Calculated properties

Calculations on Zr3TiCo4Ni4Zn4 in I-42m with BEEF-vdW (remark: doubtful: it includes the strain energy of another functional's geometry) yield a mixing energy relative to TiCoNiZn and ZrCoNiZn in the I-4m2 structure of 1.099 meV atom⁻¹.